DFT results

Formula  Symmetry  Case  Functional  Remark  Average outward displacement of the defect's nearest neighbors [angstrom]  Greatest distance moved by any host atom [angstrom]
La<sub>3</sub>Cu<sub>8</sub>Zn  P3m1  neutral vacant Cu site (next to 6 Cu, 5 La and 1 Zn), simulation box of 36 atoms  DFT (r2SCAN)  -  0.020  0.326
ordered PbSe<sub>0.375</sub>Te<sub>0.625</sub>  Pmm2  neutral vacant Pb site (site 2 of 6), simulation box of 32 atoms  DFT (r2SCAN)  -  0.024  0.357
NbWS<sub>4</sub>  P1  neutral vacant Nb site, simulation box of 36 atoms  r2SCAN+D3(BJ)  -  0.025  0.095
Pd<sub>5</sub>BiAs  P4/mmm  neutral As-on-Bi antisite defect, simulation box of 28 atoms  DFT (r2SCAN)  -  -0.082  0.233
Hf<sub>3</sub>Au<sub>2</sub>Al  Fd-3m  neutral Au-on-Al antisite defect, simulation box of 24 atoms  DFT (r2SCAN)  -  0.085  0.086
PbZrO<sub>3</sub>  P2<sub>1</sub>/c  neutral vacant O site (next to 3 Zr), simulation box of 40 atoms  hybrid DFT (HSE06)  -  0.169  0.622
TaPdCu<sub>4</sub>  F-43m  neutral Pd-on-Ta antisite defect, simulation box of 24 atoms  DFT (r2SCAN)  -  0.015  0.129
RbAlC2O6  R-3  neutral Al vacancy, 40-atom cell  DFT (r2SCAN)  -  0.205  0.430
ScAlNb<sub>2</sub>O<sub>8</sub>  Cm  neutral vacant O site (site 8 of 8), simulation box of 36 atoms  DFT (r2SCAN)  -  0.014  0.148
elpasolite Cs2NaBiF6  Fm-3m  neutral V(F), supercell of 30 atoms  DFT (r2SCAN)  -  0.010  0.139
calcite-type MnCO3  -  neutral missing manganese atom, supercell of 40 atoms  DFT (r2SCAN)  -  0.227  0.313
LaSi<sub>2</sub>TaO<sub>8</sub>  I-4  neutral Ta-on-Si antisite defect (site 2 of 2), simulation box of 24 atoms  DFT (r2SCAN)  -  0.207  0.312
NbPt<sub>6</sub>Sn  P4/mmm  neutral Pt-on-Nb antisite defect, simulation box of 32 atoms  DFT (r2SCAN)  -  0.051  0.057
FeRh4AuGa2  P4/mmm  neutral Au vacancy, 32-atom cell  DFT (PBEsol)  -  -0.053  0.096
Cs<sub>2</sub>ReFBr<sub>5</sub>  I4mm  neutral vacant Cs site, simulation box of 36 atoms  DFT (r2SCAN)  not the ground state  0.058  0.218
La8Ge3AsTe4  R-3m  neutral Te vacancy (site 2 of 2), 32-atom cell  DFT (r2SCAN)  -  0.015  0.051